Ga2Co2Sr(100) slab (I4/mmm), d_slab = 6.2 Å
functional: r²SCAN
surface formation energy: 1.1 J m-2

Zn2PdY3(110) slab (P4/mmm), d_slab = 5.0 Å
functional: r²SCAN
surface formation energy: 1.2 J m-2

Ga2TiZr2(101) slab (P4/mbm), d_slab = 5.0 Å
functional: PET-OMat-S (machine-learned potential)
surface formation energy: 1.7 J m-2

AlInCu2Te4(100) slab (I-4), d_slab = 6.1 Å
functional: HSE06
surface formation energy: 0.5 J m-2

MoZrO4(100) slab (Cmmm), d_slab = 6.7 Å
functional: GGA-PBEsol
surface formation energy: 0.9 J m-2

ZnCuBa2(10-10) slab (P63/mmc), d_slab = 11.6 Å
functional: HSE06
remark: doubtful: it includes the strain energy of another functional's geometry
surface formation energy: 0.5 J m-2

AlTaSi(0001) slab (P3212), d_slab = 11.2 Å
functional: MS-B86bl
surface formation energy: 2.1 J m-2

Sn2PbTe3(100) slab (Immm), d_slab = 9.0 Å
functional: HSE06
remark: doubtful: it includes the strain energy of another functional's geometry
surface formation energy: 0.2 J m-2

Au2NiLa2(010) slab (C2/m), d_slab = 8.0 Å
functional: r2SCAN+rVV10
surface formation energy: 1.3 J m-2

Cu2AgMg3(110) slab (P4/mmm), d_slab = 4.4 Å
functional: GGA-PBEsol
surface formation energy: 1.0 J m-2

Sc4BBi2 (I4/mmm), (001) surface, 22.4 Å film
functional: LDA
remark: doubtful: it includes the strain energy of another functional's geometry
surface formation energy: 0.7 J m-2

CaSr2(110) slab (I4/mmm), d_slab = 11.6 Å
functional: HSE06
remark: doubtful: it includes the strain energy of another functional's geometry
surface formation energy: 0.4 J m-2

CuAu2(001) slab (I4/mmm), d_slab = 17.2 Å
functional: GGA-PBEsol
surface formation energy: 1.0 J m-2

Co2Ni3 (I4/mmm), (001) surface, 17.5 Å film
functional: GGA-PBEsol
surface formation energy: 2.6 J m-2

TiNbCAs (P-6m2), (11-20) surface, 8.1 Å film
functional: rMS-RPBEl
remark: doubtful: it includes the strain energy of another functional's geometry
surface formation energy: 2.2 J m-2

Al3Pd7(110) slab (C2/m), d_slab = 3.9 Å
functional: GGA-PBEsol
surface formation energy: 1.9 J m-2

CuAgBa2(11-20) slab (R3m), d_slab = 9.2 Å
functional: PET-OMat-S (machine-learned potential)
surface formation energy: 0.4 J m-2

Co3RhMn4(100) slab (I4/mmm), d_slab = 10.1 Å
functional: PET-OMat-S (machine-learned potential)
surface formation energy: 2.2 J m-2

Bi2PtSr6(10-10) slab (P-62m), d_slab = 7.6 Å
functional: GGA-PBEsol
surface formation energy: 0.5 J m-2

HfAg2BaSe4(100) slab (I222), d_slab = 10.0 Å
functional: r²SCAN
surface formation energy: 0.4 J m-2

AlGa2Ta(100) slab (I4/mmm), d_slab = 7.6 Å
functional: GGA-PBEsol
surface formation energy: 1.8 J m-2

Sn2SrSe3(10-10) slab (P-3m1), d_slab = 3.7 Å
functional: SevenNet-0 (machine-learned potential)
surface formation energy: 0.3 J m-2

V2CoNi2Si4 (I4mm), (100) surface, 5.7 Å film
functional: r²SCAN
surface formation energy: 1.8 J m-2

Nb2Ti2CN3(110) slab (P4mm), d_slab = 4.3 Å
functional: r2SCAN+rVV10
surface formation energy: 1.7 J m-2

Al2NiTi(001) slab (Cmcm), d_slab = 12.5 Å
functional: HSE06
remark: doubtful: it includes the strain energy of another functional's geometry
surface formation energy: 2.4 J m-2

SrTiN2 (P4/nmm), (100) surface, 5.8 Å film
functional: GGA-PBEsol
surface formation energy: 1.4 J m-2

AlAsO4 (P21), (100) surface, 8.9 Å film
functional: GGA-PBEsol
remark: doubtful: a missing or small moment may come from starting with too little spin, or none
surface formation energy: 1.9 J m-2

BaGeOsO6(11-20) slab (P312), d_slab = 10.3 Å
functional: vdW-DF
remark: doubtful: it includes the strain energy of another functional's geometry
surface formation energy: 0.5 J m-2

CoPd3Ni4 (I4/mmm), (100) surface, 9.2 Å film
functional: HSE06
remark: doubtful: it includes the strain energy of another functional's geometry
surface formation energy: 1.2 J m-2

Ti2Ge(101) slab (I4/mcm), d_slab = 15.6 Å
functional: LDA
remark: doubtful: it includes the strain energy of another functional's geometry
surface formation energy: 2.2 J m-2

Pt2SrGe(10-10) slab (P63/mmc), d_slab = 11.3 Å
functional: HSE06
remark: doubtful: it includes the strain energy of another functional's geometry
surface formation energy: 1.3 J m-2

Ga2Pd3Mg3(001) slab (Cmcm), d_slab = 19.6 Å
functional: r2SCAN-L
remark: doubtful: it includes the strain energy of another functional's geometry
surface formation energy: 0.9 J m-2